First-principles data

With r²SCAN on HSE06 geometries, we obtain for a H interstitial defect neighboring a H interstitial defect in beta-Si3N4 (charge -1, spin 1/2, about Cs symmetry, nucleus: N with 3 Si at 1.70 to 1.74 Å, 1.74 Å from the atom with the most spin) (remark: this charge is never the stable one) a ¹⁴N nuclear quadrupole coupling constant of -1.83 MHz and a ∫(ρ↑ − ρ↓) dV over the atom's Voronoi cell of 0.090 electrons.

Calculations on As replacing N in wurtzite GaN (charge +1, spin 1/2, about C1 symmetry, nucleus: N with 4 Ga at 1.93 to 1.97 Å, 3.2 Å from the atom with the most spin) with DD-PBE0 on HSE06 geometries (remark: the sign means little, as η is near 1) yield a ¹⁴N nuclear quadrupole coupling constant of -0.37 MHz.